crystal & symmetry & case & functional & remark & result \\
\hline
Na2BrF & P4/mmm & O substituting for Br, 1 in 8 & TPSS & - & total spin moment m$_s$ of the cell 1 Bohr magnetons; maximum spin magnetic moment on a single atom 0.852 Bohr magnetons \\
γ-Y$_2$Si$_2$O$_7$ & - & (010) facet, 16.2 Å thick layer & DFT (PBE) & - & electron affinity (EA) 2.22 eV \\
ScInGaAlS$_6$ & #8 & - & DFT (PBEsol) & - & density ρ 3.506 g/cm3; ⟨d$_{NN}$⟩ 2.370 Å; length of lattice vector a 13.07 Å; b lattice parameter 3.621 Å; lattice constant c 9.825 Å; conventional unit cell angle β 113.9 deg \\
Ge$_2$N$_2$O & #36 & point defect $\mathrm{V_{Ge}}^{0}$, 30-atom supercell & DFT (PBE) & - & total spin moment m$_s$ of the cell 4 Bohr magnetons; maximum spin magnetic moment on a single atom 0.436 Bohr magnetons \\
Si5C3 & Cm & (010) surface, 4.8 Å film & DFT (r2SCAN) & - & DOS within ~0.2 eV of E$_F$ 0.080 states/eV per atom \\
Nb$_5$Se$_4$ & #87 & point defect $\mathrm{Nb_{Se}}^{0}$, supercell size: 27 atoms, chemical potential limit: Nb-rich & PET-OMat-S (machine-learned potential) & - & formation energy E$_f$ 1.53 eV \\
Co & - & (001) slab, thickness ~10 Å, Ir replacing the outermost Co atoms & rVV10 & doubtful & DOS within ~0.2 eV of E$_F$ 1.447 states/eV per atom; electron spin polarization in an energy window around E$_F$ -34.23 %; maximum spin magnetic moment on a single atom 1.611 Bohr magnetons \\
2H-WTe2 & P63/mmc & sheet, 2 layers & SCAN & - & valence band maximum below the vacuum level 4.73 eV \\
C54 TiGe2 & Fddd & (010) surface, 8.5 Å film & DFT-LDA & - & DOS within ~0.2 eV of E$_F$ 0.545 states/eV per atom \\
ordered In$_{0.5}$Al$_{0.5}$Sb & #156 & with -1% equibiaxial strain applied parallel to (0001) & DFT (PBEsol) & - & length of lattice vector a 4.425 Å; lattice constant c 7.394 Å \\
MgBe2As2 & P-3m1 & (11-20) surface, 11.3 Å film & DFT (r2SCAN) & - & valence band maximum below the vacuum level 4.75 eV \\
Ti$_2$O$_3$ & #167 & (0001) facet, 4.6 Å thick layer & PBEsol+D3(BJ) & - & DOS within ~0.2 eV of E$_F$ 0.609 states/eV per atom \\
Bi$_2$Sb$_4$Se$_6$Te$_3$ & #12 & 2D slab, 2-layer-thick film & PBE+D3 & - & electron affinity (EA) 4.69 eV \\
L12 Fe$_3$Pt & #221 & (111) facet, 4.2 Å thick layer & LDA (VWN) & - & DOS within ~0.2 eV of E$_F$ 1.357 states/eV per atom; maximum spin magnetic moment on a single atom 2.732 Bohr magnetons \\
In3GaP2As2 & Pmm2 & neutral As vacancy (next to 4 In), 32-atom cell & DFT (PBEsol) & - & average outward breathing displacement of the defect's nearest neighbours -0.261 Å; max. displacement of host atoms 0.532 Å \\
EuFe$_2$As$_2$ & #139 & (101) facet, 11.0 Å thick layer & DFT (r2SCAN) & doubtful: it includes the strain energy of another functional's geometry & surface energy γ 0.81 J m⁻² \\